| Formula | Case | Method | Remark | Reaction energy from separated reactants to separated products [eV] |
|---|---|---|---|---|
| near-interface Ga dangling bond with three N back-bonds at SiO2 on both polar faces of GaN | 0.7 Å into the GaN from interface 1, the Ga face, (0001), of GaN against SiO2, total charge 0, reaction: Ga• + HCl → Ga-Cl + H | DFT (r2SCAN) | one path at one site in one model; an end point may not be fully relaxed; not checked against measurements | 0.80 |